An O atom (bonded to 3 In and 1 Zn at 2.02 to 2.30 Å) in amorphous phase of In-Ga-Zn-O with 10:1:1 cation stoichiometry (defect-free, quenched sample 6) was studied in r2SCAN (remark: such values missed their lab check; a learned potential made the glass), where its quadrupole coupling C_Q of ¹⁷O equals 2.79 MHz and its field-gradient asymmetry η equals 0.63.
As on Ga's site near the interface of Al2O3 on In0.5Ga0.5As(110) (5.0 Å into the In0.5Ga0.5As from interface 2, the lower (110) face of In0.5Ga0.5As against Al2O3, at a site bonded to 4 As) was studied in HSE06 (remark: one site in one model; this method missed its lab check), where its transition level above valence band of In0.5Ga0.5As (+2/+1) equals 0.11 eV, its transition level below conduction band of In0.5Ga0.5As (+2/+1) equals 0.41 eV, its transition level above valence band of amorphous Al2O3 (+2/+1) equals 3.43 eV, its transition level below conduction band of amorphous Al2O3 (+2/+1) equals 2.01 eV, its transition level above valence band of In0.5Ga0.5As (+1/0) equals 0.41 eV and its transition level below conduction band of In0.5Ga0.5As (+1/0) equals 0.11 eV.